First-principles data

Calculations on arsenic incorporated on the oxygen sublattice in corundum-type gallium(III) oxide (charge state +5, off-site As (interstitial–vacancy-like), free-carrier scattering neglected, directionally averaged) with r2SCAN + T-matrix and Boltzmann transport (remark: this method missed its lab check on dopants that give free carriers; the defect's scattering is probably a little low; rough, as a distortion around the defect is nearly unstable) yield a threshold defect concentration (lowering the lattice thermal conductivity at 300 K by 10%) of 8.7e+18 cm⁻³ and a threshold defect concentration (lowering the lattice thermal conductivity at 300 K by 50%) of 1.3e+20 cm⁻³.
With PBEsol on r2SCAN geometries, we obtain for the F primary knock-on atom (PKA) in aluminium fluoride (176-atom α-AlF3 supercell at 0 K, knock-on atom bonded to 2 Al, direction [-0.81 -0.19 1 0.1], angle to nearest bond 79°, miss distance 0.8 Å at the F atom 3.3 Å ahead, single MD run after a 35.7 eV kick) (remark: not checked against measurements) a potential energy over the perfect crystal's (at the trajectory's highest frame) of 23.32 eV.
Calculations on Si on Hf's site next to Si on Hf's site in monoclinic HfO2 (P21/c) (net spin 0 μB at charge -2 and 1 μB at charge -3, in a metastable form at charge -2) with HISS (remark: one charge is never the lowest (negative U); the pair isn't bound at some charges) yield a mass-weighted displacement ΔQ between the charge states (-2/-3) of 8.36 amu^½ Å and a largest displacement of an atom between the charge states (-2/-3) of 1.16 Å.
With rev-vdW-DF2, we obtain for the band of the rock of CH3 bonded to N (the 3rd highest in wavenumber of 4 such; 2 modes per cell) at the reacting site after the step O-H* + SiMe2(NMe2)2 → O-SiMe(NMe2)2* + CH4 on SiO2 (amorphous, surface OH: 4.1 nm⁻²) (1.5 nm² surface cell) (remark: not checked against measurements; one small patch, and a learned potential made the glass; the product may have lower forms) an infrared intensity (per cell, field normal to the surface) of 33 km/mol.
Calculations on iridium incorporated on the aluminum sublattice in aluminum antimonide (F-43m) with r2SCAN+rVV10 yield a distance from the Ir atom to its nearest neighbour, Sb (charge +2) of 2.57 Å, a displacement of the Ir atom from the lattice site (charge +2) of 0.09 Å, a distance from the Ir atom to its nearest neighbour, Sb (charge +1) of 2.57 Å, a displacement of the Ir atom from the lattice site (charge +1) of 0.03 Å, a distance from the Ir atom to its nearest neighbour, Sb (charge 0) of 2.56 Å and a displacement of the Ir atom from the lattice site (charge 0) of 0.22 Å.
Calculations on ruthenium incorporated on the silicon sublattice in iridium monosilicide (Pnma) (chemical potentials bounded by the elemental phases or spontaneous vacancy formation, competing compounds not considered) with optB86b-vdW on r2SCAN geometries (remark: not checked against measurements) yield a solution energy (Ir-rich, Ru from bulk Ru) of 2.13 eV and a solution energy (Si-rich, Ru from bulk Ru) of 3.43 eV.
Calculations on Hf0.5Zr0.5O2, orthorhombic Pbca, antipolar, V_O site fraction 1.56%, uncompensated (coherent with the (111) plane of the polar phase at 0% biaxial strain, in its own most stable orientation, one SQS supercell (Hf16Zr16O63)) with r2SCAN+rVV10 yield an effective coordination number of Hf of 6.9, a mean bond length of Hf of 2.137 Å, an effective coordination number of Zr of 6.6, a mean bond length of Zr of 2.147 Å, an effective coordination number of O of 3.4 and a mean bond length of O of 2.140 Å.
Calculations on [Cu(C2H3O2)3]2- (solvent: water) (T-shaped, singlet, ligand bound by 3 carboxyl O; ligand, in any protonation state: acetate) with ωB97M-V/SMD//B3LYP-D4 with 12 explicit outer waters yield a total intrinsic atomic orbital charge on the outer waters of -0.68 e.